Computed values

4H-SiC (space group P63mc), B on Si's site next to Mg on Si's site, on the quasi-cubic site of Si and the quasi-cubic site of Si, net spin 1 μB at charge -2 and 0 μB at charge -3, in a metastable form at charge -3 / DD-r2SCAN (remark: the pair isn't bound at some charges; such values missed their lab check) / free-to-bound emission linewidth at 0 K (electron capture in charge state -2): 0.46 eV / FWHM at 0 K of the luminescence from hole capture by a centre of charge -3: 0.43 eV